Calculated properties

[r2SCAN+SOC] CaCu₄P₂ (R-3m): E_f = -0.48 eV/atom